Calculated properties

Q: What does r2SCAN give for Hg4SSe2Te [Cm]?
A: The computed band gap is 0.00 eV.

Task: estimate the r2SCAN result for rhombohedral tantalum tungsten molybdenum nitride TaWMoN3 [R3] (+1.5% isotropic strain within the (0001) plane).
Answer: computed band gap 0.00 eV

Q: What does PBEsol give for rhombohedral mercury aluminum oxide HgAlO2 [R-3m]?
A: The computed band gap is 0.00 eV.

Task: estimate the PBE result for rhombohedral Ba2SbTaO6 [R-3].
Answer: lowest optical phonon at the zone centre (negative if imaginary) -36.51 cm⁻¹

Q: What does PBE give for trigonal TiHgNSb [P3m1]?
A: The density is 6.569 g/cm³ and the mean distance to the nearest neighbour is 2.188 Å.

Q: What does PBEsol give for Al3InP4 [P-43m] (remark: without LO-TO splitting)?
A: The top optical phonon is 423 cm⁻¹.

Task: estimate the PBEsol result for orthorhombic sodium lithium sulfide Na2LiS3 [Amm2] (+2% equibiaxial strain in (001), other strain components zero).
Answer: mean electron mass 0.35 electron masses

Task: estimate the r²SCANh result for orthorhombic MgGeSb2 [Pna21] (+1% isotropic strain within the (001) plane) (remark: doubtful: the step to a band edge, which was taken from another method's bands, may not hold here).
Answer: computed band gap 1.20 eV

Task: estimate the WC result for cubic lead titanium oxide PbTiO3 [Pm-3m] (lattice fixed to that of PbHfO3) (remark: doubtful).
Answer: mean electron mass 0.71 electron masses

Task: estimate the optB88-vdW result for tetragonal lithium zinc tin selenide Li2ZnSnSe4 [I-4] (+2% equibiaxial strain in (001), other strain components zero).
Answer: computed band gap 1.26 eV
Measurements on unstrained Li2ZnSnSe4 (monoclinic, Pc) find a band gap of 1.87 eV.

Q: What does PET-OMat-S (machine-learned potential) give for rhombohedral Ga3Sb2PAs4 [R3m] (remark: without LO-TO splitting)?
A: The top optical phonon is 317 cm⁻¹.

Task: estimate the PBE result for rhombohedral intermetallic CoAl [R-3m] (↑↓↑↓ spin stacking of (0001) planes).
Answer: computed band gap 0.00 eV
Experiment gives CoAl (Pm-3m) a band gap of 0 eV (metallic, no gap).

Task: estimate the rev-vdW-DF2 result for monoclinic PtBrCl [Cc] (+0.5% isotropic strain within the (010) plane).
Answer: volume 25.4 Å³ per atom

Q: What does PBEsol give for Heusler SnMnNi2 [Fm-3m] (-0.75% isotropic strain within the (111) plane)?
A: The density of states within about 0.2 eV of the Fermi level is 0.648 states/eV per atom, the mean Fermi velocity is 4.425 10⁵ m/s, the spin polarisation near the Fermi level is -28.69 %, the largest spin moment on one atom is 3.457 μB, the energy relative to the unstrained cell is 1.549 meV/atom and the mean in-plane stress, positive in tension is -2.414 GPa.

Task: estimate the PBE+D3(BJ) result for monoclinic W3NbS4Se4 [Pm].
Answer: computed band gap 0.00 eV

Q: What does LAK give for AuN2 [Fmmm] (on the lattice of AuO2)?
A: The density of states within about 0.2 eV of the Fermi level is 0.683 states/eV per atom and the mean Fermi velocity is 3.516 10⁵ m/s.

Q: What does PBEsol give for Ni3Cu3Sn2 [Pm] (+1.5% uniaxial strain along [001])?
A: The longest distance from Ni to its first shell of neighbours is 2.851 Å and the mean transverse strain is -0.502 %.

Q: What does PBE give for cubic TiSnO3 [Pm-3m]?
A: The computed smallest direct gap is 1.148 eV.

Task: estimate the PBE+U result for monoclinic Ni2NaP2O8 [P21/c].
Answer: computed gap between filled and empty bands at the mesh's k-points, which can be wider than the band gap (0 if under 0.1 eV) 0.00 eV

Task: estimate the PBEsol result for rhombohedral Ta2CS [R-3m].
Answer: lattice constant a 3.234 Å, lattice constant c 17.85 Å, density 12.51 g/cm³, mean distance to the nearest neighbour 2.287 Å, shortest distance from C to its first shell of neighbours 2.169 Å and longest distance from C to its first shell of neighbours 2.169 Å

Q: What does rigid-ion Morse (force field) give for tetragonal strontium zirconium titanium oxide Sr2ZrTiO6 [P4/mcc]?
A: The shear modulus (Hill average) is 94.79 GPa, the Young's modulus (Hill average) is 237.9 GPa, the highest zone-centre vibration of the computed cell is 955.5 cm⁻¹, the energy relative to the I4/m order is 9.115 meV/atom, the Poisson's ratio (Hill average) is 0.255 and the longitudinal speed of sound in a polycrystal is 7.458 km/s.

Task: estimate the r2SCAN result for tetragonal zinc iron oxide ZnFeO2 [P4/mmm].
Answer: net moment 1.01 μB per atom

Task: estimate the PBE result for Ag2CuIn [P3m1] (+4.5% shear strain between [11-20] and [0001]).
Answer: density of states within about 0.2 eV of the Fermi level 0.288 states/eV per atom and mean Fermi velocity 10.17 10⁵ m/s

Task: estimate the PET-MAD-S 1.6 (machine-learned potential) result for monoclinic tantalum niobium phosphide TaNb2P3 [Cm].
Answer: shear modulus (Hill average) 113.9 GPa, Young's modulus (Hill average) 280.2 GPa, Poisson's ratio (Hill average) 0.230, longitudinal speed of sound in a polycrystal 6.370 km/s, transverse speed of sound in a polycrystal 3.773 km/s and elastic Debye temperature 494.8 K